Calculated properties

At the r2SCAN+rVV10 on rescaled rev-vdW-DF2 geometries level, P diffusion away from the bulk at the Si-terminated TaSi2(10-12) surface (1.0 P atoms/nm², from its most stable site 2.15 to 4.3 Å deep to that up to 2.15 Å deep) (remark: not checked against measurements; metastable, as a structure with a displaced host atom lies over 1 eV lower; a lower route may have been missed; the saddle leads to a state with a displaced host atom; not the effective barrier, as the route passes a lower minimum that would trap the atom) shows a transition-state energy relative to the initial state, excluding zero-point energy of 0.23 eV. According to r2SCAN, vacancy-assisted Fe migration in VN in P-6m2 (on V's site, paired with a vacancy of V) (remark: this method missed its lab check) has a diffusion activation energy at constant vacancy concentration of 2.14 eV. According to HSE06, Ir on Si's site in diamond cubic Si in Fd-3m (net spin 1 μB at charge 0 and 0 μB at charge -1) (remark: such values missed their lab check) has a spectral width of the emission at T = 0 K (h⁺ capture, initial q = -1) of 0.11 eV. At the PBEsol level, monoclinic (P21/c) HfO2 with Mg on 6.25% of the cation sites and compensating vacancies on 3.12% of the O sites (clamped to the polar phase's (111) plane at +2% biaxial strain, in its own lowest orientation, one quasi-random Hf30Mg2O62 cell) (remark: not checked against measurements) shows an energy referenced to the polar Pca21 film of -7.7 meV per formula unit. According to PBEsol, V impurity at the Sigma 3 (112) symmetric tilt boundary about [1-10] in bcc Mo (one solute atom per 0.73 nm²) (remark: the same calculation in r2SCAN missed its lab check) has a minimum segregation energy over all sites, relative to a substitutional site in bulk Mo (negative if bound) of 0.11 eV. At the rev-vdW-DF2 level, the reaction Ni(CH2CHCH2)(Cp)* → Ni(CH2CCH2)(Cp)* + H* on Ni-terminated δ-Ni2Si(100) (axes b < a < c) precovered with 7.6 H per nm² (1.05 nm² cell) (remark: this method missed its lab check on clean surfaces' barriers; the surface itself rearranges; the layer rearranges into a higher form than its reference, and a lower one may exist; only an estimate, as no saddle converged) shows an Ea,app (from the gas-phase reactant) of -0.93 eV. According to r2SCAN+rVV10 on rescaled rev-vdW-DF2 geometries, Ir in place of one Rh atom in the top plane of the Rh(100) surface (remark: the same calculation in rev-vdW-DF2 missed its lab check on pure metals) has a reaction energy ΔE for host + Ir(s) → Ir-substituted host + Rh(s) of 0.19 eV and a segregation energy relative to the equivalent site 3.7 Å below the surface (negative if this site is favored) of 0.26 eV. According to ωB97X-D3(BJ), the gas-phase ligand exchange MoO2(acac)2 + SiH2Cl2 → MoO2(acac)Cl + SiH2ClOC(CH3)(CHC(CH3)(O)) (acac: acetylacetonate) has a ΔSr(T = 298 K, P = 1 bar) of 28.7 J/(mol K) and a ΔZPVE from reactants to products of 1.8 kJ/mol.